According to ωB97X-V, the MoI4 + SiH2Cl2 → Mo(SiHCl2)I3 + HI silylation transition state in the gas phase (on the triplet surface) has a forming H–I bond length of 1.84 Å and a Mayer bond order of the developing hydrogen–iodine bond of 0.47.